{"compound": "Ti4Pt4AlInSb2", "space_group": "I-4", "method": "vdW-DF2", "remark": "doubtful: it includes the strain energy of another functional's geometry", "energy relative to the composition-weighted average of Ti2Pt2InSb and Ti2Pt2AlSb in their I-42d forms [meV atom⁻¹]": -4.874}